Relaxed structures from a DFT study of these cases:
- a Si vacancy with added H near the interface of HfSiO4 on Si(001)
- a Si vacancy near the interface of HfSiO4 on Si(001)

They can include metastable forms and reference structures, such as a clean host or a free molecule. Learned potentials proposed many of the starting structures, and made any amorphous part.

A periodic cell (H5Hf19O88Si122, charge -1), relaxed in r2SCAN:
234
Lattice="10.8885 0 0 0 10.8885 0 -1.2979 0.0441 32.6726" pbc="T T T"
O 9.248 1.393 0.135
O 1.206 3.905 0.065
O 3.588 6.782 0.067
Si 4.825 5.741 0.436
Si 5.626 10.21 0.448
Si 0.254 5.194 0.458
Si 8.109 2.467 0.631
Si 7.432 8.612 0.627
Si 10.354 0.312 0.686
Si 2.55 7.895 0.722
Si 2.279 2.85 0.751
Si 9.331 4.144 1.74
Si 6.485 1.204 1.767
Si 6.454 6.831 1.796
Si 3.848 4.114 1.903
Si 3.846 9.487 1.863
Si 9.193 9.533 1.881
Si 1.044 1.373 2.047
Si 1.106 6.696 2.062
Si 7.887 5.446 3.1
Si 5.192 2.647 3.157
Si 10.557 8.136 3.23
Si 2.465 10.844 3.24
Si 10.582 2.803 3.3
Si 5.129 8.099 3.291
Si 7.859 10.875 3.284
Si 2.506 5.391 3.386
Si 6.563 4.041 4.515
Si 3.809 1.341 4.586
Si 9.227 1.381 4.618
Si 9.191 6.778 4.575
Si 1.079 9.482 4.586
Si 6.505 9.486 4.625
Si 1.087 4.06 4.692
Si 3.828 6.771 4.713
Si 10.61 10.874 5.945
Si 2.446 2.664 5.997
Si 7.875 2.721 5.973
Si 5.212 5.363 5.976
Si 10.581 5.449 5.967
Si 7.863 8.123 5.982
Si 2.433 8.152 5.996
Si 5.149 10.862 5.967
Si 6.521 1.328 7.319
Si 9.239 4.079 7.341
Si 1.069 6.788 7.327
Si 9.247 9.503 7.315
Si 1.08 1.313 7.36
Si 3.831 4.004 7.351
Si 6.518 6.758 7.362
Si 3.792 9.518 7.361
Si 5.174 2.623 8.734
Si -0.29 2.7 8.694
Si 2.453 5.414 8.651
Si 7.883 5.415 8.723
Si 5.146 8.139 8.719
Si -0.27 8.155 8.68
Si 7.864 10.847 8.684
Si 2.442 10.863 8.75
Si 9.21 1.332 10.039
Si 1.112 4.062 10.027
Si 9.245 6.825 10.034
Si 6.505 4.035 10.061
Si 3.775 6.758 10.061
Si 1.075 9.492 10.086
Si 6.529 9.488 10.101
Si 3.844 1.254 10.162
Si -0.293 5.436 11.337
Si 2.515 2.747 11.403
Si 7.833 2.651 11.431
Si 5.209 5.461 11.401
Si 7.878 8.112 11.447
Si -0.313 10.872 11.394
Si 2.408 8.097 11.459
Si 5.139 10.688 11.614
Si 1.141 1.334 12.647
Si 9.249 4.073 12.661
Si 3.829 4.162 12.8
Si 0.983 6.778 12.78
Si 6.397 6.908 12.803
Si 9.202 9.559 12.799
Si 6.449 1.332 12.879
Si 3.787 9.166 13.06
Si -0.148 2.802 13.93
Si 7.828 5.437 13.943
Si 2.437 10.854 14.047
Si 2.486 5.596 14.141
Si 7.911 0.077 14.231
Si 5.128 2.795 14.235
Si -0.335 8.207 14.157
H 5.737 9.096 14.862
Si 3.842 7.417 14.987
Si 9.294 1.627 15.287
Si 1.1 4.148 15.414
Si 9.05 6.85 15.357
Si 3.636 1.411 15.482
Si 6.522 4.244 15.529
Si 1.016 9.67 15.475
Si 6.668 9.742 15.854
Si 5.505 6.281 16.253
Si -0.522 5.38 16.536
Si -0.23 0.356 16.637
Si 2.716 8.653 16.743
Si 8.276 3.127 16.788
Si 7.345 7.657 16.825
Si 4.907 0.039 16.862
Si 2.011 2.518 16.877
O 9.348 4.3 17.251
O 0.864 1.383 17.409
H 4.728 6.086 17.522
O 3.842 9.752 17.538
O 0.286 6.281 17.624
H 9.848 10.532 17.655
O 5.305 0.989 18.139
O 8.146 2.168 18.082
O 2.18 8.177 18.235
O 2.412 3.032 18.365
O 7.607 7.492 18.449
Hf 0.598 7.24 19.253
Si 4.747 1.08 19.639
O 3.126 0.701 19.658
O 9.898 8.612 19.727
O -0.336 0.519 19.819
Hf 3.212 9.451 19.793
Hf 8.814 1.796 19.913
Hf 1.498 2.145 19.937
O 9.82 5.939 19.983
O -0.141 3.307 20.106
O 4.164 7.789 20.137
O 4.317 5.099 20.237
O 1.266 9.295 20.214
O 7.51 0.433 20.267
O 5.075 2.502 20.299
O 1.929 6.313 20.302
Hf 8.236 7.316 20.309
O 8.308 3.702 20.447
O 5.195 10.583 20.436
Si -0.239 9.898 20.45
Si 9.71 4.444 20.693
Si 3.496 6.417 20.727
Si 4.198 3.685 21.015
O 2.659 3.232 21.08
O 7.583 9.018 21.218
Si 6.617 10.398 21.394
O 7.041 6.26 21.63
O 1.366 1.002 21.873
O 3.145 9.796 22.015
O -0.604 9.929 22.023
O 9.317 1.698 22.084
O 9.963 4.775 22.27
O 3.579 6.589 22.316
O 9.279 7.401 22.327
O 4.855 3.951 22.511
O 6.907 0.589 22.621
O 5.727 9.278 22.567
Si 2.651 0.331 22.677
O 3.823 1.387 22.901
Si 8.002 1.695 23.095
Hf 7.327 8.038 23.147
Si 9.649 6.074 23.197
Hf -0.193 0.426 23.274
O 7.29 3.125 23.345
Hf 6.536 5.084 23.299
Hf 4.104 8.235 23.271
O 5.721 6.997 23.857
O 8.239 5.919 24.029
O 2.062 8.017 23.999
O 1.843 0.037 24.072
Hf 4.584 2.704 24.177
O 0.028 6.212 24.169
O 8.887 1.018 24.327
O 7.835 9.155 24.633
Si 1.331 6.841 24.865
O -0.241 10.046 24.923
O 5.68 1.314 24.996
O 3.966 9.215 25.141
O 5.628 4.41 25.165
O 2.423 5.683 25.209
O 3.021 3.136 25.31
Hf 1.739 9.456 25.687
Hf 8.857 10.336 25.764
Si 2.526 4.402 26.195
O 0.954 7.707 26.182
Si 5.907 1.101 26.558
Si 4.524 9.265 26.668
O 7.445 0.69 26.904
O -1.054 1.181 26.942
O 1.07 4.27 26.927
O 5.646 8.156 27.043
O 5.065 10.726 27.056
Hf 5.711 4.424 27.195
O 1.211 10.639 27.193
O 5.609 2.494 27.288
O 3.586 4.619 27.436
O 8.985 9.186 27.38
O 3.162 9.103 27.511
O 7.63 4.7 27.729
Si 0.21 0.772 27.808
O 1.135 2.007 28.392
O 5.197 6.136 28.638
Si 5.805 7.645 28.601
Hf 8.41 1.086 28.664
Hf 0.604 4.085 28.773
O 9.573 3.192 28.884
Si 8.483 8.884 28.878
Si 8.648 4.583 28.981
O 7.393 7.672 28.962
O 3.546 0.835 29.058
O -0.923 5.596 29.052
O -0.584 0.285 29.17
O 5.251 3.795 29.548
O 7.846 10.254 29.452
Si 2.316 1.684 29.572
O 1.62 5.705 29.636
O 4.919 8.563 29.572
Hf 3.687 5.034 29.695
Hf 3.354 9.765 29.658
O 7.173 2.061 29.768
O -1.081 8.491 29.801
O 2.413 3.298 29.887
O 1.622 8.761 29.917
O 7.724 4.535 30.325
Si 6.55 3.382 30.427
Hf 0.176 6.996 30.4
O 1.58 0.654 30.597
Hf 0.2 10.082 30.73
O 3.978 5.367 31.584
O 3.846 10.23 31.565
O -0.942 6.067 31.721
H 6.555 8.252 31.929
O 6.123 3.161 31.961
O -1.04 10.764 32.037
O 0.408 8.401 32.051
H 1.683 2.191 32.329

A periodic cell (H5Hf19O88Si122, net moment 1 μB), relaxed in r2SCAN:
234
Lattice="10.8885 0 0 0 10.8885 0 -1.2979 0.0441 32.6726" pbc="T T T"
O 9.241 1.394 0.149
O 1.194 3.905 0.08
O 3.583 6.782 0.083
Si 4.821 5.742 0.444
Si 0.248 5.199 0.463
Si 5.62 10.211 0.46
Si 8.102 2.47 0.637
Si 7.424 8.613 0.639
Si 10.349 0.314 0.692
Si 2.546 7.898 0.732
Si 2.27 2.852 0.76
Si 9.322 4.149 1.744
Si 6.477 1.208 1.774
Si 6.443 6.835 1.809
Si 3.839 4.117 1.911
Si 3.838 9.49 1.875
Si 9.186 9.537 1.889
Si 1.034 1.377 2.058
Si 1.097 6.7 2.07
Si 7.876 5.448 3.105
Si 5.181 2.649 3.163
Si 10.547 8.139 3.236
Si 2.454 10.846 3.247
Si 10.57 2.807 3.305
Si 5.117 8.102 3.303
Si 7.85 10.878 3.29
Si 2.495 5.393 3.392
Si 6.549 4.045 4.519
Si 3.796 1.346 4.591
Si 9.214 1.387 4.623
Si 9.178 6.782 4.579
Si 1.066 9.487 4.591
Si 6.493 9.492 4.632
Si 1.073 4.065 4.698
Si 3.811 6.774 4.723
Si 10.596 10.879 5.949
Si 2.431 2.667 6
Si 7.861 2.727 5.977
Si 5.196 5.365 5.981
Si 10.564 5.453 5.969
Si 7.849 8.128 5.984
Si 2.414 8.157 6.003
Si 5.135 10.868 5.971
Si 6.505 1.336 7.322
Si 9.224 4.083 7.345
Si 1.044 6.794 7.332
Si 9.228 9.51 7.316
Si 1.064 1.319 7.364
Si 3.812 4.008 7.355
Si 6.503 6.763 7.362
Si 3.776 9.524 7.362
Si 5.152 2.625 8.738
Si -0.307 2.705 8.698
Si 2.425 5.416 8.651
Si 7.864 5.422 8.727
Si 5.132 8.143 8.715
Si -0.296 8.165 8.685
Si 2.425 10.866 8.75
Si 7.851 10.859 8.684
Si 9.194 1.341 10.045
Si 1.089 4.067 10.034
Si 3.739 6.779 10.048
Si 9.226 6.824 10.041
Si 6.497 4.03 10.061
Si 1.05 9.502 10.084
Si 6.5 9.508 10.093
Si 3.821 1.257 10.165
Si 2.488 2.742 11.407
Si 7.815 2.652 11.444
Si -0.309 5.442 11.35
Si 5.122 5.421 11.373
Si 7.885 8.177 11.44
Si -0.327 10.883 11.398
Si 2.375 8.107 11.454
Si 5.13 10.706 11.616
Si 1.12 1.338 12.66
Si 9.244 4.064 12.667
Si 6.524 6.733 12.675
Si 3.797 4.136 12.822
Si 0.975 6.776 12.789
Si 9.21 9.577 12.827
Si 6.445 1.331 12.896
Si 3.749 9.203 13.031
Si -0.148 2.809 13.953
Si 7.853 5.387 14.027
Si 2.479 5.596 14.149
Si 2.417 10.868 14.07
Si 7.915 0.086 14.249
Si 5.123 2.789 14.249
Si -0.337 8.198 14.168
H 5.803 9.066 14.845
Si 3.879 7.394 14.967
Si 9.305 1.62 15.305
Si 1.103 4.15 15.435
Si 9.052 6.862 15.392
Si 3.641 1.413 15.497
Si 1.024 9.645 15.485
Si 6.506 4.212 15.584
Si 6.688 9.732 15.866
Si 5.513 6.258 16.303
Si -0.219 0.335 16.649
Si -0.519 5.378 16.561
Si 2.755 8.656 16.747
Si 8.291 3.105 16.821
Si 4.924 0.038 16.864
Si 2.017 2.512 16.896
Si 7.348 7.653 16.87
O 9.345 4.298 17.263
O 0.875 1.368 17.391
H 4.697 6.081 17.546
O 3.862 9.753 17.524
O 0.297 6.283 17.628
H 9.856 10.517 17.666
O 5.337 0.974 18.142
O 8.17 2.14 18.101
O 2.226 8.136 18.212
O 2.417 3.023 18.378
O 7.624 7.489 18.48
Hf 0.631 7.234 19.265
Si 4.782 1.074 19.647
O 3.159 0.699 19.658
O 9.928 8.601 19.738
O -0.309 0.509 19.825
Hf 3.253 9.45 19.838
Hf 8.844 1.78 19.945
Hf 1.533 2.146 19.984
O 9.857 5.933 19.998
O -0.104 3.304 20.131
O 4.202 7.78 20.127
O 4.358 5.092 20.242
O 1.296 9.283 20.189
O 7.531 0.423 20.283
O 5.111 2.498 20.297
O 1.968 6.309 20.303
Hf 8.266 7.305 20.348
O 8.343 3.694 20.449
O 5.221 10.575 20.447
Si -0.208 9.888 20.457
Si 9.74 4.439 20.712
Si 3.536 6.411 20.731
Si 4.245 3.682 21.029
O 2.702 3.234 21.101
O 7.615 9.013 21.244
Si 6.643 10.39 21.419
O 7.07 6.251 21.65
O 1.398 0.996 21.882
O 3.165 9.786 22.017
O -0.555 9.915 22.031
O 9.345 1.682 22.092
O 9.983 4.769 22.289
O 3.615 6.59 22.317
O 9.308 7.395 22.341
O 4.897 3.94 22.523
O 6.931 0.589 22.637
O 5.748 9.273 22.582
Si 2.68 0.322 22.692
O 3.852 1.376 22.907
Si 8.034 1.689 23.112
Si 9.676 6.07 23.217
Hf 7.354 8.031 23.174
Hf -0.164 0.409 23.296
Hf 6.569 5.067 23.331
Hf 4.137 8.22 23.301
O 7.345 3.129 23.358
O 5.745 6.992 23.881
O 2.095 8.009 24.015
O 8.266 5.928 24.05
O 1.869 10.915 24.082
Hf 4.588 2.702 24.196
O 0.055 6.211 24.184
O 8.922 1.01 24.338
O 7.855 9.162 24.646
Si 1.36 6.835 24.88
O -0.216 10.036 24.937
O 5.695 1.321 25.007
O 5.645 4.401 25.174
O 2.449 5.674 25.219
O 3.99 9.218 25.158
O 3.027 3.125 25.328
Hf 1.764 9.449 25.711
Hf 8.882 10.333 25.787
Si 2.537 4.396 26.211
O 0.984 7.699 26.198
Si 5.926 1.104 26.57
Si 4.545 9.27 26.686
O 7.462 0.688 26.911
O 1.079 4.274 26.938
O -1.039 1.179 26.951
O 5.665 8.162 27.062
O 5.079 10.734 27.07
Hf 5.724 4.425 27.215
O 1.221 10.633 27.21
O 5.631 2.496 27.301
O 8.996 9.176 27.394
O 3.597 4.612 27.451
O 3.179 9.106 27.523
O 7.64 4.706 27.746
Si 0.224 0.773 27.821
O 1.148 2.009 28.402
Si 5.815 7.647 28.62
Hf 8.421 1.09 28.675
O 5.202 6.14 28.65
Hf 0.613 4.086 28.785
O 9.583 3.195 28.895
Si 8.491 8.884 28.893
Si 8.658 4.586 28.997
O 7.401 7.672 28.987
O 3.556 0.835 29.075
O -0.913 5.599 29.068
O -0.574 0.29 29.183
O 7.855 10.258 29.46
Si 2.326 1.686 29.585
O 5.262 3.8 29.553
O 1.63 5.707 29.647
O 4.925 8.565 29.589
Hf 3.693 5.036 29.705
Hf 3.359 9.765 29.669
O 7.183 2.062 29.782
O -1.072 8.496 29.815
O 2.422 3.3 29.901
O 1.626 8.762 29.929
O 7.735 4.535 30.341
Si 6.558 3.384 30.436
Hf 0.183 7 30.406
O 1.586 0.658 30.611
Hf 0.206 10.087 30.741
O 3.981 5.368 31.599
O 3.842 10.229 31.581
O -0.939 6.075 31.732
H 6.548 8.25 31.942
O 6.12 3.164 31.968
O -1.039 10.768 32.048
O 0.41 8.407 32.064
H 1.674 2.191 32.341

A periodic cell (H5Hf19O88Si122, net moment 1 μB), relaxed in r2SCAN:
234
Lattice="10.8885 0 0 0 10.8885 0 -1.2979 0.0441 32.6726" pbc="T T T"
O 9.231 1.383 0.137
O 1.187 3.894 0.066
O 3.576 6.772 0.073
Si 4.812 5.731 0.432
Si 5.611 10.2 0.446
Si 0.239 5.186 0.45
Si 8.093 2.458 0.625
Si 7.416 8.601 0.624
Si 10.339 0.302 0.68
Si 2.263 2.84 0.746
Si 2.536 7.887 0.719
Si 9.315 4.136 1.733
Si 6.468 1.194 1.762
Si 6.436 6.823 1.796
Si 3.831 4.105 1.898
Si 3.83 9.478 1.863
Si 9.177 9.524 1.876
Si 1.026 1.365 2.044
Si 1.089 6.687 2.057
Si 5.173 2.636 3.15
Si 7.869 5.436 3.092
Si 10.539 8.126 3.222
Si 2.447 10.835 3.233
Si 10.563 2.795 3.294
Si 5.11 8.09 3.29
Si 7.841 10.865 3.277
Si 2.488 5.381 3.38
Si 6.543 4.032 4.505
Si 3.789 1.334 4.578
Si 9.207 1.372 4.609
Si 9.172 6.769 4.566
Si 1.059 9.474 4.577
Si 6.487 9.479 4.621
Si 1.067 4.052 4.686
Si 3.805 6.761 4.71
Si 10.59 10.865 5.935
Si 2.425 2.654 5.989
Si 7.854 2.713 5.962
Si 5.191 5.351 5.966
Si 10.558 5.44 5.957
Si 2.408 8.145 5.988
Si 7.845 8.114 5.973
Si 5.127 10.855 5.958
Si 1.058 1.304 7.349
Si 6.499 1.324 7.308
Si 3.808 3.996 7.343
Si 9.219 4.067 7.33
Si 6.5 6.746 7.349
Si 1.039 6.782 7.318
Si 3.769 9.511 7.349
Si 9.227 9.495 7.305
Si 2.421 5.404 8.637
Si 5.149 2.613 8.726
Si -0.312 2.69 8.684
Si 7.861 5.403 8.713
Si 5.128 8.129 8.698
Si -0.295 8.151 8.677
Si 7.848 10.846 8.668
Si 2.416 10.852 8.736
Si 9.19 1.325 10.031
Si 1.086 4.053 10.017
Si 3.738 6.766 10.034
Si 9.225 6.803 10.025
Si 3.812 1.246 10.147
Si 6.498 4.011 10.053
Si 1.05 9.489 10.08
Si 6.498 9.492 10.073
Si -0.309 5.424 11.337
Si 7.817 2.629 11.438
Si 2.48 2.73 11.393
Si 5.123 5.409 11.358
Si 2.386 8.097 11.449
Si 7.882 8.156 11.417
Si -0.337 10.868 11.39
Si 5.128 10.697 11.588
Si 1.107 1.331 12.647
Si 9.246 4.045 12.658
Si 6.52 6.726 12.661
Si 3.8 4.122 12.803
Si 0.976 6.766 12.77
Si 9.199 9.55 12.81
Si 6.439 1.302 12.883
Si 3.769 9.207 13.023
Si -0.159 2.788 13.958
Si 7.851 5.374 14.006
Si 2.416 10.862 14.044
Si 2.491 5.595 14.121
Si 5.121 2.769 14.229
Si -0.34 8.18 14.15
Si 7.868 10.902 14.238
Si 3.885 7.397 14.963
Si 9.276 1.569 15.284
Si 1.115 4.147 15.419
Si 9.045 6.846 15.375
Si 3.64 1.394 15.475
Si 1.028 9.631 15.451
Si 6.504 4.193 15.558
Si 6.957 9.907 16.233
Si 5.504 6.234 16.28
Si -0.519 5.365 16.54
Si -0.204 0.316 16.626
Si 2.74 8.645 16.737
Si 8.285 3.083 16.797
Si 7.324 7.618 16.845
Si 2.026 2.508 16.882
Si 4.906 10.905 16.856
O 9.355 4.266 17.221
O 0.878 1.367 17.35
H 7.768 10.579 17.288
H 4.692 6.066 17.526
O 3.836 9.744 17.522
O 0.278 6.27 17.62
H 9.949 10.48 17.68
O 5.262 0.999 18.123
O 8.156 2.154 18.1
O 2.196 8.129 18.196
O 2.405 3.012 18.372
O 7.598 7.434 18.459
Hf 0.603 7.23 19.254
Si 4.741 1.077 19.638
O 3.121 0.694 19.666
O 9.897 8.6 19.722
O -0.331 0.513 19.817
Hf 3.223 9.446 19.828
Hf 8.821 1.783 19.941
Hf 1.509 2.149 19.981
O 9.834 5.931 19.988
O -0.13 3.303 20.121
O 4.176 7.777 20.113
O 4.331 5.09 20.232
O 1.266 9.278 20.176
O 7.508 0.423 20.27
O 5.078 2.495 20.297
O 1.941 6.308 20.293
Hf 8.238 7.297 20.329
Si -0.238 9.887 20.442
O 5.196 10.574 20.425
O 8.318 3.697 20.451
Si 9.717 4.439 20.706
Si 3.509 6.41 20.719
Si 4.217 3.683 21.024
O 2.673 3.24 21.099
O 7.584 9.007 21.221
Si 6.617 10.387 21.399
O 7.046 6.247 21.639
O 1.372 0.997 21.878
O 3.139 9.784 22.006
O -0.582 9.914 22.017
O 9.32 1.681 22.087
O 9.966 4.77 22.281
O 3.59 6.589 22.304
O 9.282 7.393 22.329
O 4.871 3.942 22.517
O 6.907 0.581 22.623
O 5.722 9.269 22.564
Si 2.656 0.32 22.683
O 3.83 1.373 22.897
Si 8.007 1.681 23.104
Si 9.654 6.07 23.207
Hf 7.328 8.029 23.155
Hf -0.189 0.404 23.285
Hf 6.547 5.066 23.32
Hf 4.114 8.218 23.289
O 7.31 3.118 23.352
O 5.722 6.989 23.867
O 8.243 5.923 24.039
O 2.073 8.004 24.006
O 1.847 10.91 24.072
Hf 4.576 2.694 24.185
O 0.03 6.212 24.178
O 8.895 1.001 24.329
O 7.832 9.153 24.632
Si 1.339 6.83 24.871
O -0.238 10.028 24.926
O 5.675 1.307 24.998
O 3.972 9.213 25.147
O 5.627 4.397 25.165
O 2.428 5.667 25.207
O 3.014 3.12 25.316
Hf 1.745 9.443 25.7
Hf 8.86 10.322 25.774
Si 2.521 4.389 26.198
O 0.967 7.693 26.191
Si 5.907 1.093 26.561
Si 4.527 9.26 26.675
O 7.444 0.68 26.901
O -1.056 1.169 26.939
O 1.063 4.263 26.925
O 5.646 8.149 27.05
O 5.065 10.721 27.064
Hf 5.707 4.416 27.204
O 1.205 10.626 27.2
O 5.611 2.487 27.289
O 3.58 4.606 27.44
O 8.978 9.167 27.382
O 3.161 9.097 27.512
O 7.624 4.696 27.734
Si 0.206 0.764 27.809
O 1.131 2 28.391
O 5.187 6.129 28.64
Si 5.798 7.637 28.608
Hf 8.404 1.081 28.664
Hf 0.597 4.076 28.772
O 9.566 3.186 28.884
Si 8.474 8.875 28.882
Si 8.642 4.576 28.985
O 7.385 7.662 28.975
O 3.54 0.826 29.061
O -0.929 5.59 29.055
O -0.591 0.281 29.172
O 7.839 10.248 29.45
O 5.246 3.789 29.544
Si 2.309 1.677 29.573
O 1.614 5.697 29.636
O 4.909 8.555 29.577
Hf 3.677 5.026 29.692
Hf 3.344 9.756 29.655
O 7.167 2.053 29.771
O -1.088 8.486 29.803
O 2.406 3.29 29.889
O 1.611 8.752 29.916
O 7.719 4.526 30.33
Si 6.543 3.374 30.425
Hf 0.168 6.99 30.392
O 1.571 0.647 30.598
Hf 0.192 10.076 30.727
O 3.97 5.357 31.586
O 3.83 10.221 31.568
O -0.952 6.063 31.72
H 6.54 8.238 31.928
O 6.108 3.154 31.959
O -1.05 10.755 32.038
O 0.399 8.395 32.052
H 1.666 2.178 32.328

A periodic cell (H5Hf19O88Si122, charge +1), relaxed in r2SCAN:
234
Lattice="10.8885 0 0 0 10.8885 0 -1.2979 0.0441 32.6726" pbc="T T T"
O 9.246 1.393 0.146
O 1.206 3.903 0.07
O 3.599 6.784 0.089
Si 0.258 5.195 0.45
Si 4.833 5.74 0.436
Si 5.629 10.208 0.449
Si 8.107 2.469 0.629
Si 7.436 8.61 0.621
Si 10.355 0.313 0.685
Si 2.282 2.847 0.745
Si 2.553 7.897 0.722
Si 9.336 4.144 1.735
Si 6.486 1.201 1.765
Si 6.461 6.832 1.796
Si 3.851 4.111 1.898
Si 3.85 9.486 1.868
Si 9.195 9.53 1.876
Si 1.045 1.375 2.046
Si 1.109 6.693 2.06
Si 5.192 2.642 3.15
Si 7.89 5.443 3.093
Si 10.558 8.132 3.221
Si 2.466 10.844 3.235
Si 10.583 2.803 3.295
Si 5.133 8.097 3.289
Si 7.862 10.87 3.277
Si 2.509 5.385 3.378
Si 6.564 4.037 4.502
Si 3.809 1.342 4.578
Si 9.228 1.376 4.606
Si 9.194 6.775 4.565
Si 1.079 9.48 4.573
Si 6.508 9.486 4.62
Si 1.089 4.059 4.685
Si 3.831 6.766 4.704
Si 10.609 10.869 5.934
Si 2.445 2.661 5.99
Si 7.874 2.715 5.959
Si 5.213 5.354 5.964
Si 10.582 5.446 5.956
Si 7.866 8.119 5.971
Si 2.435 8.15 5.979
Si 5.146 10.861 5.957
Si 1.078 1.308 7.345
Si 6.517 1.327 7.304
Si 3.829 4.004 7.341
Si 9.242 4.068 7.32
Si 1.073 6.788 7.306
Si 6.52 6.752 7.342
Si 3.789 9.517 7.344
Si 9.244 9.5 7.301
Si 2.448 5.412 8.641
Si 5.164 2.615 8.724
Si -0.292 2.69 8.681
Si 7.884 5.401 8.698
Si 5.146 8.131 8.695
Si -0.256 8.157 8.659
Si 7.858 10.847 8.671
Si 2.437 10.857 8.737
Si 9.205 1.325 10.023
Si 6.512 4.016 10.037
Si 1.11 4.053 10.008
Si 3.761 6.78 10.04
Si 9.273 6.8 9.983
Si 1.071 9.496 10.078
Si 6.508 9.489 10.075
Si 3.83 1.249 10.151
Si -0.283 5.422 11.326
Si 7.831 2.636 11.426
Si 2.493 2.736 11.403
Si 5.144 5.399 11.351
Si 7.95 8.15 11.356
Si -0.321 10.874 11.386
Si 2.406 8.106 11.459
Si 5.129 10.69 11.606
Si 1.103 1.346 12.649
Si 9.265 4.045 12.64
Si 6.629 6.696 12.604
Si 3.807 4.14 12.81
Si 0.988 6.771 12.762
Si 9.213 9.545 12.792
Si 6.424 1.335 12.863
Si 3.727 9.249 13.073
H 5.872 7.594 13.508
Si -0.183 2.779 13.952
Si 7.905 5.35 14.014
Si 2.484 5.603 14.14
Si -0.326 8.181 14.148
Si 2.376 10.893 14.073
Si 7.832 10.877 14.197
Si 5.121 2.784 14.252
Si 3.826 7.444 15.036
Si 9.215 1.573 15.271
Si 1.103 4.134 15.408
Si 9.081 6.842 15.379
Si 3.634 1.406 15.486
Si 0.991 9.646 15.476
Si 6.507 4.223 15.562
Si 6.774 9.799 16.008
Si 5.504 6.279 16.29
Si -0.288 0.314 16.617
Si -0.503 5.359 16.573
Si 8.264 3.088 16.817
Si 2.71 8.69 16.778
Si 4.904 0.042 16.89
Si 1.983 2.49 16.897
Si 7.357 7.635 16.853
O 9.353 4.26 17.223
O 0.816 1.361 17.297
O 3.841 9.766 17.534
H 4.742 6.093 17.563
O 0.303 6.251 17.648
H 9.804 10.518 17.663
O 5.282 1.012 18.147
O 8.152 2.134 18.098
O 2.166 8.171 18.226
O 2.352 2.991 18.382
O 7.598 7.491 18.463
Hf 0.602 7.235 19.286
O 3.126 0.714 19.681
Si 4.746 1.093 19.664
O 9.903 8.613 19.735
O -0.319 0.516 19.825
Hf 3.221 9.471 19.898
Hf 8.827 1.781 19.956
Hf 1.511 2.169 20.046
O 9.824 5.94 19.993
O -0.129 3.317 20.141
O 4.178 7.794 20.109
O 4.343 5.107 20.241
O 1.268 9.278 20.234
O 7.509 0.428 20.281
O 5.084 2.516 20.309
O 1.952 6.32 20.309
O 8.315 3.698 20.439
Hf 8.235 7.315 20.354
Si -0.236 9.896 20.469
O 5.197 10.593 20.452
Si 9.706 4.448 20.715
Si 3.523 6.428 20.73
Si 4.235 3.707 21.045
O 2.687 3.271 21.124
O 7.591 9.023 21.241
Si 6.621 10.401 21.425
O 7.052 6.261 21.647
O 1.382 1.01 21.905
O 3.149 9.804 22.037
O -0.593 9.936 22.039
O 9.324 1.694 22.091
O 9.948 4.78 22.289
O 3.609 6.611 22.313
O 9.292 7.407 22.327
O 4.888 3.961 22.535
O 6.913 0.603 22.637
O 5.73 9.284 22.584
Si 2.666 0.34 22.72
O 3.839 1.395 22.911
Si 8.018 1.7 23.117
Si 9.662 6.088 23.213
Hf 7.343 8.044 23.18
Hf -0.184 0.415 23.315
Hf 6.56 5.077 23.348
Hf 4.131 8.226 23.322
O 7.332 3.141 23.365
O 5.736 7.004 23.89
O 2.089 8.019 24.022
O 1.854 0.042 24.103
O 8.253 5.959 24.051
Hf 4.583 2.713 24.209
O 0.048 6.226 24.169
O 8.908 1.02 24.341
O 7.838 9.18 24.644
Si 1.35 6.841 24.88
O -0.232 10.04 24.945
O 5.682 1.322 25.011
O 5.638 4.413 25.177
O 2.438 5.678 25.214
O 3.983 9.232 25.165
O 3.02 3.132 25.334
Hf 1.755 9.45 25.726
Hf 8.867 10.341 25.797
Si 2.527 4.405 26.212
O 0.971 7.7 26.201
Si 5.915 1.11 26.576
Si 4.541 9.276 26.692
O 7.454 0.702 26.914
O 1.068 4.281 26.936
O -1.047 1.181 26.951
O 5.657 8.163 27.064
O 5.078 10.736 27.081
Hf 5.716 4.434 27.223
O 1.205 10.624 27.228
O 5.616 2.505 27.3
O 8.981 9.18 27.396
O 3.587 4.623 27.452
O 3.171 9.11 27.524
O 7.633 4.712 27.747
Si 0.213 0.778 27.825
O 1.144 2.013 28.396
Si 5.807 7.652 28.622
Hf 8.411 1.099 28.68
O 5.196 6.144 28.653
Hf 0.606 4.088 28.782
O 9.575 3.201 28.896
Si 8.479 8.891 28.897
Si 8.651 4.593 28.998
O 7.392 7.677 28.993
O 3.555 0.84 29.067
O -0.919 5.606 29.065
O -0.585 0.304 29.189
O 7.846 10.265 29.463
Si 2.324 1.69 29.576
O 5.256 3.806 29.551
O 1.624 5.71 29.646
O 4.915 8.57 29.589
Hf 3.684 5.041 29.699
Hf 3.351 9.771 29.662
O 7.174 2.068 29.788
O -1.08 8.503 29.814
O 2.416 3.302 29.898
O 1.619 8.76 29.923
O 7.729 4.543 30.343
Si 6.551 3.393 30.435
Hf 0.177 7.004 30.392
O 1.588 0.654 30.599
Hf 0.204 10.087 30.73
O 3.988 5.367 31.594
O 3.84 10.234 31.577
O -0.939 6.076 31.727
H 6.562 8.246 31.926
O 6.118 3.172 31.971
O -1.031 10.765 32.049
O 0.415 8.405 32.06
H 1.685 2.182 32.329
